Simulation summary

GGA-PBEsol run on CdSnPAs [R3m], neutral Sn vacancy (VSn), 28-atom simulation cell, with respect to the elemental phases finished: energy of formation = 1.3 eV
LAK run on Ge₄Si [P1̄], neutral Si-on-Ge antisite (SiGe) (site 4 of 4), 30-atom supercell, Ge-rich conditions (remark: doubtful: it includes the strain energy of another functional's geometry) finished: energy of formation = 0.0 eV
GGA-PBEsol run on CdHgTe₂ [Cm], neutral Hg vacancy (VHg) (site 2 of 3), 36-atom simulation cell, with respect to the elemental phases (remark: doubtful) finished: energy of formation = 1.6 eV
PET-OMat-S (machine-learned potential) run on Ti₂S₃Se [P3m1], neutral S vacancy (VS) (site 3 of 3), 24-atom simulation cell, with respect to the elemental phases (remark: doubtful: it includes the strain energy of another functional's geometry) finished: energy of formation = 2.2 eV
GGA-PBEsol run on MgZnO₂ [P3m1], neutral Mg-on-Zn antisite (MgZn), 36-atom simulation cell, with respect to the elemental phases finished: energy of formation = -2.4 eV
MACE-MPA-0 (machine-learned potential) run on In2Ga2AlP5 [Cm], neutral P vacancy (next to 1 Al, 2 Ga and 1 In), 30-atom cell, from the pure elements finished: energy of formation = 2.6 eV
GGA-PBEsol run on Cu₆PAs [P4/mmm], neutral Cu vacancy (VCu) (next to 8 Cu and 4 P), 32-atom simulation cell, with respect to the elemental phases finished: energy of formation = 0.4 eV
MACE-MPA-0 (machine-learned potential) run on cubic ZnIn₂S₄, neutral S vacancy (VS), 28-atom simulation cell, with respect to the elemental phases finished: energy of formation = 2.3 eV
r²SCAN run on GaBN₂ [P3m1], neutral B-on-Ga antisite (BGa), 36-atom simulation cell, with respect to the elemental phases finished: energy of formation = -1.6 eV
GGA-PBE run on Al6P3Sb2As [C2], neutral As-on-Sb antisite, 36-atom cell, from the pure elements finished: energy of formation = -0.9 eV
r2SCAN+rVV10 run on sulvanite-type Cu₃TaSe₄, neutral Cu vacancy (VCu), 32-atom simulation cell, with respect to the elemental phases (remark: doubtful: it includes the strain energy of another functional's geometry) finished: energy of formation = 1.1 eV
PBE+D3(BJ) run on MoNbS₄ [P6̄m2], neutral Mo vacancy (VMo), referenced to the elemental phases, 24 atoms per supercell, biaxial ε_∥ = -1.2% in (0001) finished: energy of formation = 6.9 eV